Simulation summary

[HSE06] Cd3ZnSTe3 (R3m), (11-20) surface, 6.6 Å film: E_surf = 0.26 J/m^2